Within DFT (r2SCAN), Ga4Al2As5Sb (P3m1) is found to have an E_f of -0.42 eV per atom.

Within LAK, VCr3B2 (Fmm2) (remark: doubtful: it includes the strain energy of another functional's geometry) is found to have an E_f of -0.12 eV per atom.

Within DFT (PBEsol), ordered In0.5Al0.5As0.75P0.25 (Pmm2) is found to have an E_f of -0.32 eV per atom.

Within LAK, SnZrGe2O7 (C2) (remark: doubtful: it includes the strain energy of another functional's geometry) is found to have an E_f of -2.27 eV per atom.

Ti2SSeTe2 (P3m1) was studied in BEEF-vdW, where its E_f equals -0.97 eV per atom.

Within DFT (PBEsol), CdHg2BeS4 (Cm) is found to have an E_f of -0.48 eV per atom.

Within DFT (PBEsol), La2Ni2Al (Immm) is found to have an E_f of -0.41 eV per atom.

AgCu2Zn4 (I4/mmm) was studied in hybrid DFT (HSE06) (remark: doubtful: it includes the strain energy of another functional's geometry), where its E_f equals -0.01 eV per atom.

Within DFT (r2SCAN), ScGe2NbO8 (I-4m2) is found to have an E_f of -2.51 eV per atom.

K2MgZnSTe2 (Cm) was studied in DFT (r2SCAN), where its E_f equals -1.17 eV per atom.

BaPt2Zn2 (I4/mmm) was studied in optPBE-vdW, where its E_f equals -0.71 eV per atom.

Hf3GeO8 (C2/m) was studied in DFT (r2SCAN) (remark: doubtful: two programs disagree under PBEsol), where its E_f equals -3.22 eV per atom.

LaHfP2 (R-3m) was studied in hybrid DFT (HSE06), where its E_f equals -1.59 eV per atom.

Within DFT (r2SCAN), ordered Rb0.5K0.5Se3At (R3) is found to have an E_f of -0.42 eV per atom.

Within PET-MAD-S 1.6+D3(BJ) (machine-learned potential), ordered Ga0.5Al0.5Sb (Pmc2_1) is found to have an E_f of -0.20 eV per atom.

PbCd4Te2Se3 (Cm) was studied in DFT (r2SCAN), where its E_f equals -0.61 eV per atom.